Calculated properties

Within DFT-LDA, Au4Sn3GeAs4 (P1) (remark: doubtful: it includes the strain energy of another functional's geometry) is found to have an enthalpy of mixing ΔH_mix from the C2 end members AuSnAs and AuGeAs of 7.012 meV per atom.
triclinic Au4SnGe3As4 (P1, triclinic) was studied in B1WC (remark: doubtful: it includes the strain energy of another functional's geometry), where its enthalpy of mixing ΔH_mix from the C2 end members AuSnAs and AuGeAs equals 7.537 meV per atom.
Within rev-vdW-DF2, triclinic Au2SnGeAs2 (P1, triclinic) (remark: doubtful: it includes the strain energy of another functional's geometry) is found to have an enthalpy of mixing ΔH_mix from the C2 end members AuSnAs and AuGeAs of 12.86 meV per atom.